Computed values

low-density non-crystalline SiO2, reaction Si-O + HCl → Si-Cl + H-O of one molecule with one Si-O bond, for one representative 1.62 Å Si–O bond, attacked Si coordinated by 4 O, leaving O by 2 Si, Si–O–Si angle 123°; r2SCAN+rVV10 (remark: the glass is a bond-switching model); theoretical gap of the cell at Γ (before the molecule comes) 6.31 eV; theoretical gap of the cell at Γ (with the molecule beside it, before it reacts) 6.00 eV; theoretical gap of the cell at Γ (at the transition state) 5.47 eV; theoretical gap of the cell at Γ (in the product) 5.98 eV
vacuum-separated Hf0.5Zr0.5O2 (-111) slab containing 6 cation layers and constructed from the monoclinic structure (space group P21/c), Hf and Zr in alternate planes, with 2 H2O taken up on each face, doped with 1 Ti for Hf per 44 Å² cell, dopants in the outermost cation layer at the face with the higher vacuum level before doping; r2SCAN+rVV10 (remark: not checked against measurements; sensitive to the arrangement of H); mean change on doping in the bond vectors of cation layer 1 (counted from the face with the higher vacuum level before doping) 0.10 Å; mean change on doping in the bond vectors of cation layer 2 (counted from the face with the higher vacuum level before doping) 0.02 Å; mean change on doping in the bond vectors of cation layer 3 (counted from the face with the higher vacuum level before doping) 0.01 Å; mean change on doping in the bond vectors of cation layer 4 (counted from the face with the higher vacuum level before doping) 0.00 Å; mean change on doping in the bond vectors of cation layer 5 (counted from the face with the higher vacuum level before doping) 0.00 Å; mean change on doping in the bond vectors of cation layer 6 (counted from the face with the higher vacuum level before doping) 0.00 Å